First-principles data

Crystal	System	Method	Remark	log10(rate/s⁻¹) per free site from the gas at 1 Torr, 400 °C	log10(rate/s⁻¹) per free site from the gas at 1 Torr, 600 °C	log10(rate/s⁻¹) per free site from the gas at 1 Torr, 800 °C	log10(rate/s⁻¹) per free site from the gas at 1 Torr, 1000 °C	log10 of the rate coefficient in s⁻¹ for crossing the barrier out of the adsorbed state at 400 °C	log10 of the rate coefficient in s⁻¹ for crossing the barrier out of the adsorbed state at 600 °C
H-covered Si(001)-2×1 with unrebonded SB steps	reaction Ge2H6(g) + H* → GeH3* + GeH4(g) (exchange with a surface group; the molecule's Ge atom gives one of its own H atoms to the leaving group, and takes the surface's) at a surface Si atom at a step's edge, cell cross-section 4.73 nm² parallel to the surface	transition-state theory on rev-vdW-DF2//r2SCAN+rVV10	not checked against measurements	-5.1	-3.2	-1.9	-1.0	3.4	5.6